Calculated properties

Crystal & Space group & Case & Method & E_strain [meV/atom] & avg. in-plane stress (+ = tension) [GPa] \\
\hline
tetragonal Zn2MgO3 & I-4m2 & -2% biaxial strain in the (001) plane & MS1 & 3.329 & -2.058 \\
2H-SiGe & - & +2.4% biaxial strain in the (0001) plane, other dimensions held & PET-OMat-S (machine-learned potential) & 14.09 & 4.057 \\